First-principles data

Crystal & Case & Functional & Remark & Transition level above valence band of Si (+2/+1) [eV] & Transition level above valence band of Si (+2/0) [eV] \\
\hline
O vacancy near the Si(001)/SiO$_{2}$ boundary (model no. 3) & site in the amorphous SiO$_{2}$ film, 2.7 Å off interface 1, CN = 2 (Si) & TASK & one site in one model; one charge is only metastable; not converged with the cell's size; the same calculation in HSE06 missed its lab check & -0.16 & -1.96 \\